Relaxed structures from a DFT study of these cases:
- the reaction In(N2H4)* + N2H4(g) → In(N2H4)2* at a top In atom (originally bonded to 3 O and 3 F) on fluorinated bixbyite In2O3(111), with 3.4 F per nm²
- the reaction In(N2H4)2* + 3 F* → In vacancy + InF3(N2H4)2(g) at a top In atom (originally bonded to 3 O and 3 F) on fluorinated bixbyite In2O3(111), with 3.4 F per nm²
- the reaction In* + 3 F* → In vacancy + InF3(g) at a top In atom (originally bonded to 3 O and 3 F) on fluorinated bixbyite In2O3(111), with 3.4 F per nm²
- the reaction In* + 3 F* + 2 N2H4(g) → In vacancy + InF3(N2H4)2(g) at a top In atom (originally bonded to 3 O and 3 F) on fluorinated bixbyite In2O3(111), with 3.4 F per nm²
- a top In atom (originally bonded to 3 O and 3 F) carrying 1 N2H4 on fluorinated bixbyite In2O3(111), with 3.4 F per nm²
- a top In atom (originally bonded to 3 O and 3 F) carrying 2 N2H4 on fluorinated bixbyite In2O3(111), with 3.4 F per nm²

They can include metastable forms and reference structures, such as a clean host or a free molecule. Learned potentials proposed many of the starting structures, and made any amorphous part.

A slab (12 F, 8 H, 48 In, 4 N and 66 O atoms), relaxed in r2SCAN+rVV10 with the first 43 atoms held:
138
Lattice="14.3236 0 0 -7.1618 12.4046 0 0 0 27.5" pbc="T T F"
F 4.151 0.143 6.001
F 12.12 3.526 6
F 5.206 8.733 6
F -0.077 6.39 6.285
F 1.662 9.144 6.285
F -1.592 9.274 6.285
O 3.451 6.006 6.653
O -3.689 6.41 6.653
O 0.23 12.391 6.653
O 8.844 3.03 6.839
O 5.36 3.228 6.839
O 7.274 6.145 6.839
O 10.521 0.148 6.889
O 2.026 3.216 6.889
O 8.93 9.039 6.889
In -1.907 5.341 7.19
In 3.485 8.084 7.189
In -1.586 11.382 7.19
In 3.672 1.929 7.34
In 7.034 1.99 7.258
In 10.812 2.217 7.339
In 9.079 5.097 7.258
In 5.366 5.315 7.258
In 6.993 8.256 7.339
In -0.003 8.269 7.433
In 1.715 5.209 7.535
In -3.512 8.311 7.535
In 1.789 11.287 7.535
In 0.351 2.24 7.654
In -5.401 10.977 7.653
In 5.042 11.591 7.654
O 1.878 0.639 7.798
O 12.827 1.309 7.797
O 6.772 10.455 7.797
O -0.246 4.362 8.107
O 3.502 10.012 8.106
O -3.265 10.432 8.107
O 5.278 0.785 8.201
O 11.001 4.179 8.202
O 5.2 7.438 8.201
O -1.668 7.31 8.318
O 1.661 7.307 8.317
O -0.001 10.191 8.318
O 7.291 2.247 9.331
O 5.445 4.95 9.321
O 8.712 5.217 9.32
O 10.561 1.834 9.551
O 3.445 2.331 9.574
O 7.452 8.254 9.556
O 1.937 4.869 9.712
O -3.904 8.276 9.685
O 1.969 11.644 9.703
O 0.294 2.012 9.841
O 5.274 11.645 9.843
O -5.571 11.128 9.853
In 2.012 0.842 10.208
In 5.393 1.293 10.212
In 12.55 1.329 10.218
In 10.485 4.038 10.203
In 5.604 7.104 10.195
In -0.008 4.127 10.301
In 7.145 4.146 10.348
In 6.889 10.22 10.251
In -3.556 10.322 10.279
In 3.59 10.352 10.337
In 8.909 6.985 10.444
In 8.745 1.203 10.452
In 3.821 4.222 10.462
In 1.771 6.924 10.454
In -2.058 7.388 10.461
In 0.288 10.489 10.465
O -1.574 9.517 10.747
O -0.287 6.238 10.773
O 1.919 9.014 10.786
O -1.937 3.395 10.921
O -3.301 12.381 10.932
O 3.781 6.442 11.039
O 5.222 9.058 11.002
O 6.837 0.039 11.115
O 10.851 5.918 11.113
O 5.554 3.077 11.37
O 8.851 3.339 11.355
O 6.995 6.042 11.379
O 9.069 0.838 12.447
O 1.552 0.878 12.441
O 12.72 0.964 12.357
O 9.058 7.479 12.435
O -3.824 10.133 12.403
O 0.26 3.882 12.479
O 3.308 4.192 12.536
O 7.159 10.565 12.49
O 3.608 10.71 12.501
O 1.519 6.92 12.839
O -1.842 7.61 12.784
O 0.391 10.196 12.798
In -0.335 6.009 12.945
In -1.733 9.661 12.936
In 2.131 9.105 12.967
In 12.545 3.077 13.081
In -3.623 12.288 13.086
In 3.649 6.145 13.167
In 5.372 9.381 13.197
In 7.304 0.01 13.316
In 1.945 2.834 13.266
In -3.654 6.347 13.303
In 8.886 3.004 13.434
In 8.815 9.296 13.407
In 10.751 0.214 13.487
In 5.266 3.19 13.459
In 7.331 6.309 13.456
In 7.057 12.393 13.576
O 3.781 8.098 13.705
O -2.004 5.088 13.768
O -1.755 11.572 13.761
O 3.744 1.817 13.863
O 7.029 2.127 13.883
O 10.765 2.365 13.932
O 8.974 5.084 13.887
O 5.504 5.258 13.864
O 7.015 8.292 14.051
F -4.987 11.248 14.409
F -4.081 8.127 14.623
F 1.827 11.976 14.672
F 12.333 0.329 14.816
F 4.878 10.278 14.955
F 1.661 3.809 15.051
N -0.836 2.639 15.161
N 0.188 1.612 15.296
H 6.806 10.21 15.528
H 1.038 2.122 15.556
H 12.648 2.311 15.634
H -0.486 3.495 15.585
N 7.187 11.147 15.688
H -6.153 11.093 15.924
H -0.074 0.993 16.089
H 5.519 11.731 16.515
N 6.496 11.764 16.795
H 6.602 11.17 17.614

A slab (12 F, 8 H, 48 In, 4 N and 66 O atoms), relaxed in r2SCAN+rVV10 with the first 43 atoms held:
138
Lattice="14.3236 0 0 -7.1618 12.4046 0 0 0 27.5" pbc="T T F"
F 4.151 0.143 6.001
F 12.12 3.526 6
F 5.206 8.733 6
F -0.077 6.39 6.285
F 1.662 9.144 6.285
F -1.592 9.274 6.285
O 3.451 6.006 6.653
O -3.689 6.41 6.653
O 0.23 12.391 6.653
O 8.844 3.03 6.839
O 5.36 3.228 6.839
O 7.274 6.145 6.839
O 10.521 0.148 6.889
O 2.026 3.216 6.889
O 8.93 9.039 6.889
In -1.907 5.341 7.19
In 3.485 8.084 7.189
In -1.586 11.382 7.19
In 3.672 1.929 7.34
In 7.034 1.99 7.258
In 10.812 2.217 7.339
In 9.079 5.097 7.258
In 5.366 5.315 7.258
In 6.993 8.256 7.339
In -0.003 8.269 7.433
In 1.715 5.209 7.535
In -3.512 8.311 7.535
In 1.789 11.287 7.535
In 0.351 2.24 7.654
In -5.401 10.977 7.653
In 5.042 11.591 7.654
O 1.878 0.639 7.798
O 12.827 1.309 7.797
O 6.772 10.455 7.797
O -0.246 4.362 8.107
O 3.502 10.012 8.106
O -3.265 10.432 8.107
O 5.278 0.785 8.201
O 11.001 4.179 8.202
O 5.2 7.438 8.201
O -1.668 7.31 8.318
O 1.661 7.307 8.317
O -0.001 10.191 8.318
O 7.311 2.231 9.336
O 5.458 4.947 9.319
O 8.718 5.21 9.323
O 10.572 1.83 9.56
O 3.451 2.333 9.569
O 7.457 8.248 9.552
O 1.934 4.869 9.713
O -3.907 8.28 9.691
O 1.957 11.649 9.691
O 0.288 2.014 9.84
O 5.277 11.647 9.84
O -5.57 11.131 9.853
In 2.016 0.849 10.199
In 5.41 1.289 10.211
In 10.49 4.032 10.205
In 5.61 7.095 10.19
In 6.887 10.219 10.229
In 12.553 1.317 10.251
In -0.015 4.127 10.301
In 7.157 4.131 10.348
In -3.566 10.325 10.29
In 3.575 10.352 10.309
In 3.829 4.226 10.447
In 8.91 6.981 10.45
In 8.768 1.194 10.488
In 1.767 6.921 10.455
In -2.062 7.394 10.463
In 0.281 10.493 10.466
O -0.299 6.239 10.776
O 1.896 9.011 10.774
O -1.587 9.526 10.759
O -1.939 3.384 10.94
O -3.292 12.382 10.927
O 3.783 6.451 11.035
O 5.215 9.055 10.964
O 6.858 0.047 11.135
O 10.845 5.921 11.116
O 5.564 3.072 11.366
O 8.864 3.326 11.368
O 7.002 6.031 11.372
O 1.558 0.917 12.408
O 12.75 0.942 12.41
O 9.045 7.494 12.444
O -3.846 10.158 12.437
O 3.574 10.715 12.427
O 9.131 0.819 12.488
O 0.256 3.893 12.479
O 3.326 4.203 12.507
O 7.145 10.557 12.472
O 1.517 6.923 12.832
O -1.859 7.621 12.8
O 0.383 10.196 12.804
In -0.342 6.016 12.949
In -1.743 9.675 12.948
In 2.126 9.113 12.954
In -1.773 3.073 13.096
In 5.343 9.392 13.131
In -3.612 12.317 13.08
In 1.959 2.861 13.23
In 3.646 6.148 13.166
In 7.335 0.004 13.328
In -3.664 6.359 13.306
In 8.925 2.977 13.448
In 7.325 6.293 13.446
In 8.769 9.318 13.404
In 5.286 3.19 13.455
In 10.814 0.153 13.587
In 7.133 12.386 13.604
O 3.779 8.108 13.702
O -2.014 5.095 13.765
O -1.751 11.589 13.763
O 3.746 1.841 13.861
O 7.05 2.124 13.88
O 8.978 5.079 13.879
O 5.501 5.256 13.864
O 10.796 2.339 13.983
O 6.945 8.278 14.013
F -5.109 11.426 14.354
F -4.149 8.171 14.646
F 4.6 10.479 14.749
F 1.845 11.94 14.698
F 12.432 0.421 14.94
F 1.744 3.935 14.986
N -0.824 2.71 15.187
N 0.294 1.789 15.313
H 1.102 2.41 15.485
H 5.988 10.764 15.538
H 12.674 2.254 15.573
H -0.61 3.577 15.673
N 6.949 11.12 15.671
H 7.455 9.188 15.803
H -5.607 10.239 16.046
H 0.173 1.247 16.163
N 7.741 10.058 16.253
H 6.819 11.799 16.413

A molecule (3 F, 8 H, 1 In and 4 N atoms), relaxed in r2SCAN+rVV10:
16
pbc="F F F"
In 0.073 -0.105 -0.115
F 0.943 -1.297 -1.45
F -1.88 -0.354 0.189
F 1.23 1.235 0.798
N -0.49 1.303 -1.826
N -1.848 1.766 -1.713
H -0.316 0.749 -2.662
H 0.125 2.11 -1.843
H -2.262 1.825 -2.636
H -2.342 1.059 -1.172
N 0.692 -1.581 1.516
N 1.229 -0.91 2.671
H 1.364 -2.187 1.048
H -0.097 -2.146 1.81
H 1.998 -1.45 3.048
H 1.582 -0.015 2.336

A molecule (3 F, 8 H, 1 In and 4 N atoms), relaxed in r2SCAN+rVV10:
16
pbc="F F F"
In 0.293 -0.008 0.499
F -0.743 -0.944 -0.951
F 1.122 1.724 -0.018
F 0.49 -0.805 2.301
N 2.11 -0.954 -0.473
N 2.201 -0.461 -1.853
H 2.994 -0.725 -0.03
H 2.084 -1.968 -0.531
H 1.297 -0.706 -2.255
H 2.148 0.552 -1.742
N -1.706 0.856 1.197
N -2.719 0.761 0.179
H -1.919 0.319 2.036
H -1.609 1.831 1.461
H -2.435 -0.003 -0.43
H -3.608 0.531 0.609
